DFT results

Calculations on trigonal Sn3S5Se (P3m1) (+0.75% biaxial strain in the (0001) plane) with PBE+D3(BJ) yield a cell volume per atom of 23.2 A^3/atom.
Calculations on monoclinic molybdenum iron boride MoFeB8 (C2/m) with MACE-MPA-0 (machine-learned potential) yield a cell volume per atom of 7.9 A^3/atom.
Calculations on cubic barium strontium zirconium oxide BaSrZr2O6 (Fm-3m) with PBEsol yield a cell volume per atom of 14.4 A^3/atom.
With MACE-MPA-0 (machine-learned potential), we obtain for VGa2 (P6422) a cell volume per atom of 15.0 A^3/atom.